DFT results

crystal; space group; functional; compression modulus [GPa]
BAl3Sb2As2; No. 38; MACE-MPA-0 (machine-learned potential); 62